{"compound": "Sr2FeTaO6", "space_group": "P4/mmm, #123", "method": "r2SCAN meta-GGA", "DOS within ~0.2 eV of EF [states/eV per atom]": 0.144, "spin polarization near the Fermi level [%]": -67.52, "largest local magnetic moment (spin contribution) [Bohr magnetons]": 3.995}